binary-encounter-Bethe (BEB) theory on Hartree-Fock orbitals with an ωB97M-V threshold run on gaseous InCl(OMe), name: chloro(methoxo)indium (remark: this method missed its lab check) finished: peak total electron-impact ionization cross section = 11.3 Å²